With DFT-r2SCAN, we obtain for ordered Sr<sub>0.5</sub>Ca<sub>0.5</sub>TeO<sub>3</sub> (space group P2<sub>1</sub>/c) a maximum eigenvalue of the hole effective-mass tensor of 23.77 m_0, a smallest separation ΔE<sub>min</sub> to the next band for near-edge hole states of 0.11 eV, a mean effective mass m* of the heavier charge carrier of 1.79 m_0 and an average effective mass m* of the heavier charge carrier relative to that of the lighter one of 1.06.